Calculated properties

## Cd₂Sn₃S₃Se₂ (R3̄m, no. 166)
MACE-MPA-0 (machine-learned potential) results
formation energy per atom: -0.44 eV atom⁻¹

## PbCu₃InS₄ (Ama2, no. 40), using the BaCu₃InS₄ cell parameters
HSE06 results
theoretical bandgap energy: 1.76 eV